Simulation summary

At the a mean-field microkinetic model on r2SCAN+rVV10//rev-vdW-DF2 (worse than guessing on published processes) level, thermal ALD of Mo on Mo(110) using MoBr4 and CH3OH (doses: 10 Pa for 2 s then 100 Pa for 10 s, with 5 s purges) (remark: this model missed its lab check; no growth of Mo; that may be false, as this functional puts deposition too far uphill) shows a net GPC (Mo, 200 °C) of 0.00 atoms/nm², a net GPC (Mo, 300 °C) of 0.00 atoms/nm² and a net GPC (Mo, 400 °C) of 0.00 atoms/nm².